When LiCrTcO4 in Imm2 is calculated with r2SCAN, the maximum local magnetic moment is 2.38 Bohr magnetons, the magnetization is 0.00 T and the energy of the lowest non-ferromagnetic order relative to the ferromagnetic state is -107 meV per magnetic atom.
When Ba3MnSe5 in P6_3/m is calculated with r2SCAN+rVV10, the maximum local magnetic moment is 4.42 Bohr magnetons, the magnetization is 0.00 T and the energy of the lowest non-ferromagnetic order relative to the ferromagnetic state is -59 meV per magnetic atom.